Simulation summary

[DFT-r2SCAN] Sc6InS4 (Cmcm): rms electron speed at EF = 0.26 ×10⁶ m/s, logarithmic average phonon frequency ω_log = 18 meV, Allen–Dynes root-mean-square phonon frequency ω2 = 22 meV, λ⟨(ħω)²⟩ = 190 meV², phonon energy ħω where cumulative λ(ω) reaches λ/2 = 19 meV, ħω_max = 47 meV
[DFT-PBEsol] V₆C₅ (P3₁12): rms electron speed at EF = 0.18 ×10⁶ m/s, logarithmic average phonon frequency ω_log = 42 meV, Allen–Dynes root-mean-square phonon frequency ω2 = 52 meV, λ⟨(ħω)²⟩ = 910 meV², phonon energy ħω where cumulative λ(ω) reaches λ/2 = 38 meV, ħω_max = 100 meV
[PBEsol + spin-orbit coupling] Y₃Au₂ (P4/mbm): rms electron speed at EF = 0.17 ×10⁶ m/s, logarithmic average phonon frequency ω_log = 8.1 meV, Allen–Dynes root-mean-square phonon frequency ω2 = 11 meV, λ⟨(ħω)²⟩ = 51 meV², phonon energy ħω where cumulative λ(ω) reaches λ/2 = 8.9 meV, ħω_max = 20 meV
[DFT-r2SCAN] Zr3In (Pm-3m): rms electron speed at EF = 0.43 ×10⁶ m/s, logarithmic average phonon frequency ω_log = 14 meV, Allen–Dynes root-mean-square phonon frequency ω2 = 16 meV, λ⟨(ħω)²⟩ = 110 meV², phonon energy ħω where cumulative λ(ω) reaches λ/2 = 16 meV, ħω_max = 24 meV
[PBEsol + spin-orbit coupling] Zr5GeSb3 (P63/mcm): rms electron speed at EF = 0.31 ×10⁶ m/s, logarithmic average phonon frequency ω_log = 17 meV, Allen–Dynes root-mean-square phonon frequency ω2 = 19 meV, λ⟨(ħω)²⟩ = 130 meV², phonon energy ħω where cumulative λ(ω) reaches λ/2 = 18 meV, ħω_max = 34 meV
[PBEsol + spin-orbit coupling] Sr₂Ir (Fm3̄m): rms electron speed at EF = 0.35 ×10⁶ m/s, logarithmic average phonon frequency ω_log = 7.8 meV, Allen–Dynes root-mean-square phonon frequency ω2 = 9.6 meV, λ⟨(ħω)²⟩ = 36 meV², phonon energy ħω where cumulative λ(ω) reaches λ/2 = 7.4 meV, ħω_max = 20 meV
[DFT-r2SCAN] Y₂RuIrIn (Imm2): rms electron speed at EF = 0.42 ×10⁶ m/s, logarithmic average phonon frequency ω_log = 13 meV, Allen–Dynes root-mean-square phonon frequency ω2 = 15 meV, λ⟨(ħω)²⟩ = 97 meV², phonon energy ħω where cumulative λ(ω) reaches λ/2 = 13 meV, ħω_max = 26 meV
[DFT-r2SCAN] LiAg₂Ge (Fm3̄m): rms electron speed at EF = 1.08 ×10⁶ m/s, logarithmic average phonon frequency ω_log = 7.8 meV, Allen–Dynes root-mean-square phonon frequency ω2 = 13 meV, λ⟨(ħω)²⟩ = 94 meV², phonon energy ħω where cumulative λ(ω) reaches λ/2 = 7.5 meV, ħω_max = 39 meV
[DFT-r2SCAN] Ba₄Bi₃ (I4̄3d): rms electron speed at EF = 0.19 ×10⁶ m/s, logarithmic average phonon frequency ω_log = 6.2 meV, Allen–Dynes root-mean-square phonon frequency ω2 = 7.2 meV, λ⟨(ħω)²⟩ = 22 meV², phonon energy ħω where cumulative λ(ω) reaches λ/2 = 6.4 meV, ħω_max = 12 meV
[DFT-r2SCAN] PrSn₂ (Cmmm): rms electron speed at EF = 0.73 ×10⁶ m/s, logarithmic average phonon frequency ω_log = 9.1 meV, Allen–Dynes root-mean-square phonon frequency ω2 = 11 meV, λ⟨(ħω)²⟩ = 57 meV², phonon energy ħω where cumulative λ(ω) reaches λ/2 = 9.5 meV, ħω_max = 20 meV
[DFT-r2SCAN] Sr₂AgIn₃ (Cm): rms electron speed at EF = 0.50 ×10⁶ m/s, logarithmic average phonon frequency ω_log = 8.4 meV, Allen–Dynes root-mean-square phonon frequency ω2 = 10 meV, λ⟨(ħω)²⟩ = 43 meV², phonon energy ħω where cumulative λ(ω) reaches λ/2 = 8.2 meV, ħω_max = 19 meV